DFT results

rhombohedral NiMn(CN)2 (space group R-3m) | DFT-r2SCAN | largest atomic magnetic moment 4.05 μ_B | saturation magnetization 0.00 T | absolute value of the spin polarization at EF 0.0 % | lowest energy among non-FM spin configurations, referenced to FM -7 meV per magnetic atom
tetragonal EuRh5InAs2 (space group P4/mmm) | DFT-r2SCAN | largest atomic magnetic moment 6.72 μ_B | saturation magnetization 0.48 T | absolute value of the spin polarization at EF 34 % | lowest energy among non-FM spin configurations, referenced to FM 3 meV per magnetic atom